First-principles data

gaseous AlBr3(CO), name: tribromo(carbonyl)aluminium; r2SCAN-D4//ωB97X-D3(BJ) (remark: not checked against measurements); vertical IE 9.84 eV; adiabatic IP 9.79 eV; EA_vert 0.66 eV; adiabatic electron affinity Eea 1.89 eV; vertical photodetachment energy of the anion 2.86 eV
gaseous Hf(OMe)4(OH2), name: aquatetramethoxohafnium; ωB97M-V//ωB97X-D3(BJ) (remark: not checked against measurements); vertical IE 9.59 eV; adiabatic IP 8.41 eV
gaseous Re(OH)2, name: dihydroxorhenium; CCSD(T)//ωB97X-D3(BJ) (remark: not checked against measurements; includes a large, rough spin-orbit shift; a ground state's spin is unsure); vertical IE 8.24 eV; adiabatic electron affinity Eea 1.04 eV
gaseous Nb(NH2)2, name: diamidoniobium; r2SCAN-D4//ωB97X-D3(BJ) (remark: not checked against measurements); vertical IE 6.73 eV; adiabatic IP 6.27 eV; EA_vert 0.17 eV; adiabatic electron affinity Eea 0.23 eV; vertical photodetachment energy of the anion 0.22 eV
gaseous ClO, name: chlorine monoxide; CCSD(T)//ωB97X-D3(BJ) (remark: not checked against measurements); vertical IE 10.92 eV; EA_vert 2.07 eV; vertical photodetachment energy of the anion 2.35 eV
gaseous SiMe3(CH2tBu), name: trimethyl(neopentyl)silane; B2GP-PLYP-D3(BJ)//ωB97X-D3(BJ) (remark: not checked against measurements); vertical IE 9.67 eV; adiabatic IP 8.67 eV
gaseous AuCl(PH3), name: chloro(phosphine)gold; ωB97M-V//ωB97X-D3(BJ) (remark: not checked against measurements); vertical IE 9.59 eV; adiabatic IP 9.49 eV; EA_vert 0.15 eV
gaseous La(NH2), name: amidolanthanum; r2SCAN-D4//ωB97X-D3(BJ) (remark: not checked against measurements; not a one-electron transition, so may not be a spectrum's first strong band); vertical IE 5.22 eV
gaseous HfCl2(OMe)2, name: dichlorodimethoxohafnium; r2SCAN-D4//ωB97X-D3(BJ) (remark: not checked against measurements); vertical IE 9.79 eV; adiabatic IP 9.76 eV; adiabatic electron affinity Eea 0.19 eV; vertical photodetachment energy of the anion 1.97 eV
gaseous W(tBu)Cl5, name: (tert-butyl)pentachlorotungsten; r2SCAN-D4//ωB97X-D3(BJ) (remark: not checked against measurements); vertical IE 9.00 eV; IP_ad (cation rearranges during geometry optimization) 6.83 eV; EA_vert 3.11 eV; adiabatic electron affinity Eea 3.46 eV; vertical photodetachment energy of the anion 3.56 eV
gaseous SnMeI2, name: diiodo(methyl)tin; ωB97M-V//ωB97X-D3(BJ) (remark: not checked against measurements); vertical IE 8.03 eV; adiabatic IP 7.29 eV; adiabatic electron affinity Eea 3.24 eV
gaseous RuOCl2, name: dichlorooxoruthenium; r2SCAN-D4//ωB97X-D3(BJ) (remark: not checked against measurements; a ground state's spin is unsure); vertical IE 9.50 eV; adiabatic IP 9.47 eV; EA_vert 2.45 eV; adiabatic electron affinity Eea 2.78 eV